First-principles data

With r2SCAN meta-GGA, we obtain for a (010)-oriented Bi$_{24}$Sb$_2$O$_{41}$ surface (space group P222, #16) a surface energy of 0.7 J/m². With r2SCAN+rVV10, we obtain for a (100)-oriented olivine-type Mg$_2$SiSe$_4$ surface a surface energy of 0.5 J/m². Calculations on the (010) surface of BaPt (space group Cmcm) with r2SCAN meta-GGA yield a surface energy of 0.4 J/m². Calculations on a (211)-oriented V$_3$Ni surface (space group Pm-3n, #223) with r2SCAN meta-GGA yield a surface energy of 2.8 J/m². Calculations on a (101)-oriented Hg(CN)$_2$ surface (space group I-42d, #122) with r2SCAN+rVV10 yield a surface energy of 0.2 J/m². With r2SCAN+rVV10, we obtain for a (012)-oriented Cs$_2$ZnZrSe$_4$ surface (space group Fddd, #70) a surface energy of 0.2 J/m². With r2SCAN meta-GGA, we obtain for the (001) surface of KMg2FeAlSi3O12 (space group P1) a surface energy of 0.4 J/m². Calculations on a (10-10)-oriented V$_4$SiC$_3$ surface (space group P6$_3$/mmc, #194) with r2SCAN meta-GGA yield a surface energy of 1.7 J/m². With r2SCAN meta-GGA, we obtain for the (311) face of indium phosphide (InP) (remark: may be polar) a surface energy of 0.9 J/m². When InP (F-43m) is measured, the surface energy is 0.86 J/m² ((110) face, fracture surface energy). Calculations on a (0001)-oriented Mg$_2$GaSbO$_6$ surface (space group R3, #146) with r2SCAN meta-GGA (remark: may be polar) yield a surface energy of 1.4 J/m². Calculations on a (21-30)-oriented Ta$_2$Ni$_3$Ga surface (space group P6$_3$/mmc, #194) with r2SCAN meta-GGA yield a surface energy of 2.6 J/m². Calculations on a (111)-oriented V$_3$Zn surface (space group Pm-3n, #223) with r2SCAN meta-GGA yield a surface energy of 2.4 J/m². With r2SCAN+rVV10, we obtain for the (102) surface of ZnAl2Te4 (space group I-4) a surface energy of 0.6 J/m². With r2SCAN meta-GGA, we obtain for a (102)-oriented CuNpS$_2$ surface (space group P2$_1$/c, #14) a surface energy of 0.5 J/m². With r2SCAN meta-GGA, we obtain for a (001)-oriented orthorhombic strontium cerate surface a surface energy of 1.0 J/m². Calculations on a (12-1)-oriented Sc$_{11}$Nb$_3$O$_{24}$ surface (space group P1, #1) with r2SCAN meta-GGA yield a surface energy of 1.1 J/m². Calculations on a (001)-oriented BaSr$_2$Ag$_4$ surface (space group Immm, #71) with r2SCAN meta-GGA yield a surface energy of 0.4 J/m². Calculations on a (102)-oriented MgHgZn$_2$O$_4$ surface (space group I-42m, #121) with r2SCAN meta-GGA yield a surface energy of 0.9 J/m². Calculations on the (101) surface of Sc5Ge4 (space group Pnma) with DFT (PBEsol) yield a surface energy of 1.4 J/m². Calculations on a (01-12)-oriented PdTiF$_6$ surface (space group R-3, #148) with r2SCAN meta-GGA yield a surface energy of 0.4 J/m². Calculations on the (013) surface of LiAlTiO4 (space group Imma) with r2SCAN meta-GGA yield a surface energy of 1.5 J/m². With r2SCAN meta-GGA, we obtain for a (0001)-oriented Hf$_2$ZnN surface (space group P6$_3$/mmc, #194) a surface energy of 1.7 J/m². Calculations on a (010)-oriented ZnAlAsSe surface (space group Pmm2, #25) with r2SCAN meta-GGA yield a surface energy of 0.6 J/m². Calculations on the (101) surface of CoNiSi (space group Pnma) with r2SCAN meta-GGA yield a surface energy of 2.1 J/m². With r2SCAN+rVV10, we obtain for a (110)-oriented Ti$_5$Te$_4$ surface (space group I4/m, #87) a surface energy of 0.5 J/m². With r2SCAN meta-GGA, we obtain for the (211) face of cobalt(III) oxide (Co$_2$O$_3$) (space group Pbcn, #60) (no spin) a surface energy of 2.3 J/m². With r2SCAN meta-GGA, we obtain for a (001)-oriented Ti$_5$ON$_4$ surface (space group Immm, #71) a surface energy of 1.8 J/m². With r2SCAN meta-GGA, we obtain for the (10-10) surface of TbCd3 (space group P63/mmc) a surface energy of 0.8 J/m². Calculations on a (010)-oriented Sr$_7$In$_3$N$_2$ surface (space group Cmmm, #65) with r2SCAN meta-GGA yield a surface energy of 0.6 J/m². With r2SCAN meta-GGA, we obtain for a (001)-oriented Zr$_5$Os surface (space group C2/m, #12) a surface energy of 1.7 J/m². Calculations on the (021) surface of HfO2 (space group Pbcn) with r2SCAN meta-GGA yield a surface energy of 1.6 J/m². Calculations on a (101)-oriented MnCoSi$_4$ surface (space group I4/m, #87) with r2SCAN meta-GGA yield a surface energy of 1.5 J/m².